r2SCAN meta-GGA predicts that Be2 Cu1 Ga1 Te4 (I-4, No. 82) (temperature: 300) has a r2SCAN BTE lattice thermal conductivity along c at 300 K of 16.98 W m⁻¹ K⁻¹. r2SCAN meta-GGA predicts that Lu4SnGe2O12 (C2/m) (temperature: 300) has a r2SCAN BTE lattice thermal conductivity along c at 300 K of 11.47 W m⁻¹ K⁻¹. r2SCAN meta-GGA predicts that Be2 O3 Zn1 (Cmc2_1, No. 36) (temperature: 300) has a r2SCAN BTE lattice thermal conductivity along c at 300 K of 34.70 W m⁻¹ K⁻¹ and a r2SCAN isotope effect P = (κ_pure − κ_nat)/κ_nat on the lattice thermal conductivity at 300 K of 4.0 %. r2SCAN meta-GGA gives Mg2 Mo1 N4 W1 (P-6m2, No. 187) (temperature: 300) a r2SCAN BTE lattice thermal conductivity along c at 300 K of 15.98 W m⁻¹ K⁻¹ and a r2SCAN isotope effect P = (κ_pure − κ_nat)/κ_nat on the lattice thermal conductivity at 300 K of 18.7 %.